First-principles data

At the HSE06 hybrid DFT level, monoclinic NO3Sc3 (P21/m, #11) shows a calculated band gap of 2.45 eV.
According to HSEsol, orthorhombic Co3NiSi4Yb2 (C222, #21) has a calculated band gap of 0.00 eV.
At the DFT (PBEsol) level, a neutral antimony monovacancy in a sheet of MnSbTe (supercell of 36 atoms) shows a height between the outermost atoms of 3.749 Å, a mean outward shift of the defect site's first shell of neighbours of 0.126 Å and a largest shift of a host atom of 0.129 Å.
According to r2SCAN+rVV10, a neutral sulfur monovacancy in beta-CoO4S (supercell of 48 atoms) (remark: not the ground state) has a net spin moment of the cell of 26 μB and a largest spin moment on one atom of 2.697 μB.